Experimentally, In (face-centred tetragonal, I4/mmm) has a density of 7.3 g/cm³ (293.2 K). rhombohedral In (space group R-3m) was studied in PBEsol, where its unit cell dimension a equals 3.311 Å, its cell length c equals 24.27 Å, its ρ equals 7.448 g/cm3 and its mean nearest-neighbour distance equals 3.301 Å.